{"formula": "La₄O₃N₂", "sg": "C2/m, No. 12", "xc": "r2SCAN meta-GGA", "theoretical smallest direct gap [eV]": 2.06}
{"formula": "Pd₃Bi", "sg": "Pmma, No. 51", "xc": "r2SCAN meta-GGA", "Im ε_inter at ħω = 3 eV": 12, "Im ε_inter at ħω = 5 eV": 7.1}
{"formula": "RbGeSbSe₃", "sg": "P2₁/m, No. 11", "xc": "r2SCAN+rVV10", "per-atom electron population of the occupied Rb(4p) states": 6.0, "Rb 4p-band center vs. VBM (occupied states) [eV]": -11.48, "per-atom electron population of the occupied Ge(4s) states": 1.7, "Ge 4s-band center vs. VBM (occupied states) [eV]": -7.42, "per-atom electron population of the occupied Ge(4p) states": 2.2, "per-atom electron population of the occupied Sb(5s) states": 2.0}
{"formula": "Zr₆RhAu", "sg": "Pm3̄, No. 200", "xc": "r2SCAN meta-GGA", "V/N [Å³ per atom]": 20.4}
{"formula": "Ho₂Fe₁₇C₃", "sg": "R3̄m, No. 166", "xc": "r2SCAN meta-GGA", "μ_Ho (excl. 4f moments) [μ_B]": -0.11, "μ_C (excl. 4f moments) [μ_B]": -0.13}
{"formula": "LaNi", "sg": "Cmcm, No. 63", "xc": "r2SCAN meta-GGA", "density of electronic states at εF [per eV per atom]": 0.79}
{"formula": "KV(CO₃)(PO₄)", "sg": "P2₁, No. 4", "xc": "r2SCAN+U", "dNN(C–O) [Å]": 1.22, "dNN(P–O) [Å]": 1.51, "dNN(V–O) [Å]": 1.83, "dNN(K–O) [Å]": 2.81}
{"formula": "BaCaAu2Al2", "sg": "P-3m1", "xc": "r2SCAN meta-GGA", "average Ba Bader charge [e]": 1.29, "average Ca Bader charge [e]": 1.37, "average Au Bader charge [e]": -2.23, "average Al Bader charge [e]": 0.89}
{"formula": "NaSr₂InCl₆", "sg": "R3, No. 146", "xc": "r2SCAN+rVV10", "valence-band separation Ev1 − Ev2 [eV]": 1.69}
{"formula": "CsCuMn₂I₈", "sg": "P3̄, No. 147", "xc": "r2SCAN+U+rVV10", "dNN(Mn–I) [Å]": 2.66, "dNN(Cu–I) [Å]": 2.76, "dNN(Cs–I) [Å]": 4.03}
{"formula": "ZnMn₂GaO₆", "sg": "P1, No. 1", "xc": "r2SCAN+U", "Curie point [K]": 124, "mean-field ordering temperature [K]": 172, "Weiss temperature θW [K]": 167, "magnon energy bandwidth [meV]": 49, "stiffness constant D in the magnon dispersion E = Dq² [meV Å²]": 57, "exchange stiffness [pJ/m]": 1.6}
{"formula": "MgPd₆Pt", "sg": "Fm3̄m, No. 225", "xc": "r2SCAN meta-GGA", "plasma energy [eV]": 5.69, "square root of the mean-square Fermi velocity [×10⁵ m/s]": 3.84, "ρ·λ [×10⁻¹⁶ Ω m²]": 6.90}
{"formula": "YMnGe₃", "sg": "P6₃/mmc, No. 194", "xc": "r2SCAN meta-GGA", "CIELAB lightness L*": 78, "CIE a*": 2, "CIELAB b* (+ yellow, − blue)": 0.00, "colour coordinate C* (CIELAB)": 2}
{"formula": "Mg₁₀PtBi₄", "sg": "I4/m, No. 87", "xc": "r2SCAN+rVV10 shifted to the HSE06 gap", "index of refraction at 589 nm for light polarized perpendicular to the c-axis": 4.05, "RI at 589 nm (along c)": 4.24}
{"formula": "Sc₃AsTe", "sg": "P2₁/m, No. 11", "xc": "r2SCAN meta-GGA", "average Bader volume per Sc atom [Å³]": 14.6, "average Bader volume per As atom [Å³]": 31.8, "average Bader volume per Te atom [Å³]": 38.0}
{"formula": "SiSe2", "sg": "Cmc21", "experiment": "SiSe2 (phase not stated): band gap = 2.4 eV", "xc": "HSE06 hybrid DFT", "theoretical smallest direct gap [eV]": 2.02, "theoretical fundamental gap including spin–orbit effects [eV]": 1.84}